compound  symmetry  case  functional  remark  r2SCAN transition-state energy for CH₄ dissociation [eV]
YMn₂GeC  Cmcm  (112) facet  r2SCAN  on (112), next to Mn, at a higher saddle than the lowest, with the bond at 1.56 Å  1.15